compound & case & theory & remark & isotropic component of the ⁹¹Zr hyperfine tensor [MHz] \\
\hline
baddeleyite (ZrO$_{2}$) & Ga$_{Zr}$–Sc$_{Zr}$ complex, charge -1, spin 1/2, about C1 symmetry, nucleus: Zr with 7 O at 2.05 to 2.28 Å, 2.28 Å from the atom with the most spin & DD-PBE0 on HSE06 geometries & this charge is never the stable one; the isotropic part is numerically unsure by about 3 MHz; the isotropic part lacks core polarization & 9.37 \\